r2SCAN+rVV10 gives SiHCl3 adsorbed on amorphous Si3N4, surface groups: 4.3 NH2/nm² + 4.3 NH/nm² (1.16 nm² surface unit cell) (remark: includes a surface proton's move; one patch of a glass that a learned potential made; the slab has a lower form) a closest approach of the molecule's Si to any surface N atom of 1.71 Å, a closest approach of the molecule's Cl to any surface H atom of 2.30 Å, a Δd_max(Si–Cl)/d0 upon adsorption of 16 % and a net Bader charge of the adsorbed molecule of -0.08 e.